Simulation summary

compound	system	functional	remark	equilibrium areal density of the adsorbate at 200 °C and a CO pressure of 10 Pa [per nm²]	equilibrium areal density of the adsorbate at 300 °C and a CO pressure of 10 Pa [per nm²]	equilibrium areal density of the adsorbate at 400 °C and a CO pressure of 10 Pa [per nm²]
CO adlayer on the Ni/Si-terminated NiSi(010) surface (b < a < c)	1.16 nm² cell	harmonic free energies on optB88-vdW//rev-vdW-DF2	not checked against measurements; rough, and ignores reactions	3.5	0.0	0.0